DFT results

| Formula | Case | Functional | Remark | Vacuum work function [eV] |
|---|---|---|---|---|
| SnZnO3 | free-standing 2D crystal, two monolayers in the same orientation, oxygen above zinc | LDA | doubtful | 5.35 |